Computed values

According to harmonic transition-state theory on RPBE//rev-vdW-DF2, the reaction SiH2* → SiH* + H* on Ru(10-15) has a decadic logarithm of the forward rate coefficient in s⁻¹ at 200 °C of 13.0, a decadic logarithm of the forward rate coefficient in s⁻¹ at 300 °C of 13.1, a decadic logarithm of the forward rate coefficient in s⁻¹ at 400 °C of 13.1 and a log10(k_rev/s⁻¹) at 300 °C, per site at unit coverages of 4.6.
According to harmonic transition-state theory on RPBE//rev-vdW-DF2, the reaction N2H4* → 2 NH2* on Mo(110) precovered with 1.1 PhEt per nm² (1.75 nm² cell, PhEt: ethylbenzene) has a decadic logarithm of the forward rate coefficient in s⁻¹ at 200 °C of 10.9, a decadic logarithm of the forward rate coefficient in s⁻¹ at 300 °C of 11.4, a decadic logarithm of the forward rate coefficient in s⁻¹ at 400 °C of 11.7 and a log10(k_rev/s⁻¹) at 300 °C, per site at unit coverages of -12.7.
At the harmonic transition-state theory on RPBE//rev-vdW-DF2 level, the dissociation of adsorbed CH3CH2CH3 into adsorbed CH3CH2CH2 and H on Rh(111) (remark: the reactant is unbound in this method, so this means little) shows a decadic logarithm of the forward rate coefficient in s⁻¹ at 200 °C of 4.5, a decadic logarithm of the forward rate coefficient in s⁻¹ at 300 °C of 5.9 and a decadic logarithm of the forward rate coefficient in s⁻¹ at 400 °C of 6.9.